With PET-OMat-S (machine-learned potential), we obtain for a neutral C vacancy in LaAl2C2 (P-3m1) (30-atom cell, from the pure elements) a formation enthalpy of 1.6 eV.
Calculations on a neutral H interstitial defect (H_i) in ordered Hf1.5Zr0.5N (#12) (36-atom supercell, referenced to the pure elements) with DFT-PBEsol yield a formation enthalpy of -1.2 eV.
Calculations on a neutral U-on-Au antisite in UAuCu4 (F-43m) (24-atom cell, from the pure elements) with DFT-PBEsol (remark: not the ground state) yield a formation enthalpy of 1.0 eV.
With SevenNet-l3i5 (machine-learned potential), we obtain for a neutral H interstitial defect (H_i) in In4Mg7Ca3 (#2) (28-atom supercell, referenced to the pure elements) a formation enthalpy of 0.1 eV.